At the r²SCAN level, a neutral Pt-on-Se antisite in SnPt2Se6 [R-3] (36-atom cell) shows a density of electronic states g(E) within roughly 0.4 eV on either side of the Fermi level of 0.151 states/eV per atom.

At the r²SCAN level, B at the C position (next to 6 Ta) in Al2Ta3TiC2 [P3m1, #156] (1 in every 8 substituted) shows a density of electronic states g(E) within roughly 0.4 eV on either side of the Fermi level of 0.307 states/eV per atom.

At the r2SCAN+D3(BJ) level, Hf at the Zr position in ZrCl3 [P63/mcm, #193] (1 in every 6 substituted) (remark: doubtful) shows a density of electronic states g(E) within roughly 0.4 eV on either side of the Fermi level of 0.219 states/eV per atom.

At the r²SCAN level, a neutral Ti vacancy in TiAlO3 [R3c] (40-atom cell) shows a density of electronic states g(E) within roughly 0.4 eV on either side of the Fermi level of 0.240 states/eV per atom, a degree of spin polarisation around E_F of 98.83 %, a net μ_spin per cell of 4 μB and a largest single-site spin moment (m_max) of 0.493 μB.